DFT results

compound  system  theory  remark  result
α-cristobalite SiO2(101) with 4.9 single silanols per nm²  reaction O-MoCl4* + H2O → O-MoCl3(OH)* + HCl (co-reactant's ligand exchange; following O-H* + MoCl5 → O-MoCl4* + HCl; the grafted Mo is bonded to one O of the surface), 1.63 nm² cell  transition-state theory on HSE06-D3(BJ)//r²SCAN+rVV10 with a ωB97M-V cluster correction  r2SCAN+rVV10 missed its lab check on barriers; a lower path may exist; the products lie above the transition state  log rate (base 10, s⁻¹ per free site) with the gas at 1 Torr as the initial state, at 200 °C 0.8; log rate (base 10, s⁻¹ per free site) with the gas at 1 Torr as the initial state, at 300 °C 0.8; log rate (base 10, s⁻¹ per free site) with the gas at 1 Torr as the initial state, at 400 °C 0.8; log10(k/s⁻¹) from the adsorbed state at 100 °C -0.2; log10(k/s⁻¹) from the adsorbed state at 200 °C 2.4; log10(k/s⁻¹) from the adsorbed state at 300 °C 4.2
Si(100)-(2×1), with one H on each dimer atom  etch step (*Si)2Si(OH)2 + HF(g) → (*Si)SiF(OH)2 + *SiH (HF breaking the Si-Si back bond; once the site has reacted with 1 H2O), 1.18 nm² cell  transition-state theory on r²SCAN+rVV10  this method missed its lab check on barriers  lg(r/s⁻¹) per free surface site at 25 °C, starting from the gas at a pressure of 1 Torr -13.5; lg(r/s⁻¹) per free surface site at 250 °C, starting from the gas at a pressure of 1 Torr -6.7; lg(r/s⁻¹) per free surface site at 600 °C, starting from the gas at a pressure of 1 Torr -2.9; log10(k/s⁻¹) from the adsorbed state at 25 °C -10.3; log10(k/s⁻¹) from the adsorbed state at 250 °C -0.5; log10(k/s⁻¹) from the adsorbed state at 600 °C 4.7
β-Si3N4(0001) with 6.0 surface NH2 and 6.0 surface NH species per square nanometre  reaction N-Hf(NH2)2(NMe2)* + NH3 → N-Hf(NH2)3* + HNMe2 (co-reactant's ligand exchange; following N-H* + Hf(NMe2)4 → N-Hf(NMe2)3* + HNMe2 and then N-Hf(NMe2)3* + NH3 → N-Hf(NH2)(NMe2)2* + HNMe2 and then N-Hf(NH2)(NMe2)2* + NH3 → N-Hf(NH2)2(NMe2)* + HNMe2; the grafted Hf is bonded to one N, one NH and one NH2 of the surface), 1.50 nm² supercell  transition-state theory on r²SCAN+rVV10  this method missed its lab check on barriers; the products lie above the transition state  log rate (base 10, s⁻¹ per free site) with the gas at 1 Torr as the initial state, at 100 °C 0.6; log rate (base 10, s⁻¹ per free site) with the gas at 1 Torr as the initial state, at 200 °C 0.8; log rate (base 10, s⁻¹ per free site) with the gas at 1 Torr as the initial state, at 300 °C 1.1; log rate (base 10, s⁻¹ per free site) with the gas at 1 Torr as the initial state, at 400 °C 1.2; log10(k/s⁻¹) from the adsorbed state at 100 °C 3.0; log10(k/s⁻¹) from the adsorbed state at 200 °C 5.1
Si0.5Ge0.5(100) (2×1) reconstruction with one F on each atom of the dimers  etch step (*Si)2(*SiF)GeF + HF(g) → (*Si)2GeF2 + *SiHF (HF breaking the Ge-Si dimer bond), starting geometry around one Ge atom: Ge-F bond of 1.74 Å, Ge-Si bonds of 2.40, 2.41 and 2.46 Å, in a cell of 1.22 nm²  transition-state theory on rev-vdW-DF2//r²SCAN+rVV10  r2SCAN+rVV10 missed its lab check on barriers; one random arrangement of the alloy  lg(r/s⁻¹) per free surface site at 25 °C, starting from the gas at a pressure of 1 Torr -14.4; lg(r/s⁻¹) per free surface site at 250 °C, starting from the gas at a pressure of 1 Torr -6.9; lg(r/s⁻¹) per free surface site at 600 °C, starting from the gas at a pressure of 1 Torr -2.8; log10(k/s⁻¹) from the adsorbed state at 25 °C -9.5; log10(k/s⁻¹) from the adsorbed state at 250 °C 0.2; log10(k/s⁻¹) from the adsorbed state at 600 °C 5.3
Ge(100)-(2×1), with one H on each dimer atom  reaction Ge-H* + MoO2Cl2 → Ge-MoO2Cl* + HCl (ligand exchange on a hydrogen-ended surface), 1.28 nm² cell  transition-state theory on HSE06-D3(BJ)//r²SCAN+rVV10 with a ωB97M-V cluster correction  not checked against measurements  log rate (base 10, s⁻¹ per free site) with the gas at 1 Torr as the initial state, at 100 °C -7.9; log rate (base 10, s⁻¹ per free site) with the gas at 1 Torr as the initial state, at 200 °C -6.0; log rate (base 10, s⁻¹ per free site) with the gas at 1 Torr as the initial state, at 300 °C -4.7; log rate (base 10, s⁻¹ per free site) with the gas at 1 Torr as the initial state, at 400 °C -3.8; log10(k/s⁻¹) from the adsorbed state at 100 °C -3.9; log10(k/s⁻¹) from the adsorbed state at 200 °C -0.4